{"formula": "ZrLa₂Te₄Se", "sg": "Pnma, no. 62", "xc": "r²SCAN+rVV10", "K0 [GPa]": 61}
{"formula": "Sc₃YC₃", "sg": "R3c, no. 161", "xc": "r²SCAN", "K0 [GPa]": 106}
{"formula": "Bi₄GaW₄Ta₉Cs", "sg": "Pmmm, no. 47", "xc": "r²SCAN", "K0 [GPa]": 69}
{"formula": "BiPd₇Mg₄", "sg": "P4/nmm, no. 129", "xc": "GGA-PBEsol", "K0 [GPa]": 76}
{"formula": "VNbC", "sg": "P3m1, no. 156", "xc": "r²SCAN", "K0 [GPa]": 228}
{"formula": "Pt₂PdTi", "sg": "P4/mmm, no. 123", "xc": "r²SCAN", "K0 [GPa]": 239}
{"formula": "GaRbGe₄Se₁₀", "sg": "P1̄, no. 2", "xc": "r²SCAN+rVV10", "K0 [GPa]": 14}
{"formula": "ScMn₄N₅", "sg": "R3̄m, no. 166", "xc": "r²SCAN", "K0 [GPa]": 198}
{"formula": "BaMg2AsN", "sg": "Cmcm", "xc": "r²SCAN", "K0 [GPa]": 60}
{"formula": "stannic pyrophosphate", "sg": "P1̄, no. 2", "xc": "r²SCAN+rVV10", "K0 [GPa]": 45}
{"formula": "ZrVB₂O₆", "sg": "R3̄, no. 148", "xc": "r²SCAN", "K0 [GPa]": 160}
{"formula": "Ni₉O₁₀", "sg": "P1̄, no. 2", "xc": "r²SCAN+U", "K0 [GPa]": 189}
{"formula": "CdZn2O3", "sg": "Cc", "xc": "r²SCAN", "K0 [GPa]": 133}
{"formula": "HgYKTe₃", "sg": "Cmcm, no. 63", "xc": "r²SCAN+rVV10", "K0 [GPa]": 24}
{"formula": "AlCuPt₄", "sg": "P2₁/m, no. 11", "xc": "r²SCAN", "K0 [GPa]": 233}
{"formula": "Cu2HgSiTe4", "sg": "Pnma", "xc": "r²SCAN+rVV10", "K0 [GPa]": 40}